Calculated properties

## ZrGeO4 in Cmmm
DFT (LDA) results
total (electronic + ionic) dielectric constant: 22.4

## Si3Ge3N8 in R-3m, #166
DFT-PBEsol results
total (electronic + ionic) dielectric constant: 14.9

## thiogallate-type CdAl2Se4
DFT-PBEsol results
total (electronic + ionic) dielectric constant: 9.3

## MgHgSe2 in P-4m2, #115
DFT-PBEsol results
remark: doubtful
total (electronic + ionic) dielectric constant: 14.5

## Cs2TeBrCl5 in I4mm, #107
DFT-PBEsol results
total (electronic + ionic) dielectric constant: 7.8

## MgGeO2 in Pm, #6
DFT-PBEsol results
total (electronic + ionic) dielectric constant: 19.1

## Al2SbAs in Pmn21, #31
DFT-PBEsol results
remark: doubtful
total (electronic + ionic) dielectric constant: 12.8

## Ga4AlP5 in I-4m2, #119
DFT-PBEsol results
total (electronic + ionic) dielectric constant: 12.2

## TiNiSi in F-43m, #216
DFT-PBE results
remark: doubtful
total (electronic + ionic) dielectric constant: 28.1

## hexagonal antiperovskite Ba3NSb in P63/mmc
DFT-r2SCAN results
remark: doubtful
total (electronic + ionic) dielectric constant: 35.3

## Li7AgAuN3 in R3m
DFT-PBE results
remark: doubtful
total (electronic + ionic) dielectric constant: 14.7

## rutile ZnF2 in P42/mnm, #136
DFT-PBEsol results
total (electronic + ionic) dielectric constant: 8.1